LAK on r2SCAN geometries run on amorphous InGaZnO4 of low density (5.53 g/cm³), In atom (neighbours O at 2.08, 2.09, 2.12, 2.14 and 2.19 Å; nearest metal Zn at 3.08 Å; 6.31 Å from the defect) at an O vacancy (charge +1; the missing O was bonded to 1 Ga and 2 Zn; nearest metals Ga at 1.8 Å, Zn at 1.9 Å, Zn at 2.2 Å, Zn at 3.2 Å and Zn at 3.5 Å) (remark: a learned potential made the glass; this form is never the stable one in HSE06) finished: s-projected atomic spin population (PAW sphere) = 0.003 electrons, p component of the local spin magnetization in the PAW sphere = 0.003 electrons, net spin of d character in the atom's projector augmented-wave sphere = 0.001 electrons
r2SCAN run on amorphous 1:3:2 indium-gallium-zinc oxide, O atom (neighbours Ga at 1.89 Å (which has 3 O), Ga at 1.91 Å (4 O), Zn at 2.07 Å (4 O), In at 2.48 Å (6 O); 3.22 Å from the defect) at an O vacancy (charge +1; the missing O was bonded to 2 Ga and 1 Zn; nearest metals Ga at 1.7 Å, Zn at 2.9 Å, Ga at 3.0 Å, Ga at 3.1 Å and Ga at 3.3 Å) (remark: a learned potential made the glass; this form is never the stable one in HSE06) finished: s-projected atomic spin population (PAW sphere) = 0.006 electrons, p component of the local spin magnetization in the PAW sphere = 0.048 electrons